Calculated properties

Sc5GeS4 in I4/m, no. 87 was studied in phonons alone in r²SCAN, at 300 K, where its electron mean free path λ at 300 K (r2SCAN, with any SOC correction) equals 5.7 nm and its ρph(300 K) from r2SCAN with any SOC correction equals 24.47 μΩ cm.
CdZnS2 in P-4m2 was studied in r²SCAN+rVV10, where its D_calc equals 4.56 g/cc, its decomposition energy ΔEd (compound minus competing phases) equals 18 meV per atom and its cohesive energy per atom equals 3.15 eV atom⁻¹.
Within r²SCAN with the coupling to phonons, MgB in R-3m, no. 166 is found to have a γ (r2SCAN, with SOC correction if any) of 1.54 mJ/(mol K²).
Within DFT (r2SCAN), the Cd3MgSe4(2 1 1) surface in P-43m, no. 215 is found to have an E_surf of 0.6 J/m².
Ni5BaGe3 in Cmcm, no. 63 was studied in DFT (r2SCAN), where its incompressibility equals 122 GPa.
Within DFT (r2SCAN), LaBS3 in Pna21 is found to have a D_calc of 3.84 g/cc, a decomposition energy ΔEd (compound minus competing phases) of -51 meV per atom and a cohesive energy per atom of 5.34 eV atom⁻¹.
Within isotropic Eliashberg theory in r²SCAN, Sc3PdGa3 in Cmcm (spin-orbit: if heavy) is found to have an isotropic Eliashberg Tc (r2SCAN, SOC-corrected where applicable) of 2.4 K.
BaZnF4 in Cmc21 was studied in r²SCAN+rVV10, where its frequency of the lowest-lying optical mode equals 58 1/cm, its maximum phonon frequency ω_max at Γ (with NAC) equals 510 1/cm, its combined spectral width of the hyperbolic regions equals 361 1/cm and its lowest polar transverse optical phonon frequency ωTO equals 58 1/cm.